First-principles data

GaIn2P3 [I-4m2, no. 119]; LDA; volume 23.1 Å³/atom